crystal, space group, system, theory, remark, "Q (V_Zr mechanism, equilibrium, Zr-rich, from the most stable site) [eV]", "activation energy for Zr-vacancy-mediated diffusion at equilibrium under N-rich conditions, referenced to the most stable site [eV]"
NZr, Fm-3m, "Ti solute, rich limits set by the pure elements or spontaneous vacancies, ignoring other compounds", PBEsol on r2SCAN geometries, the same calculation in r2SCAN missed its lab check, 7.01, 4.03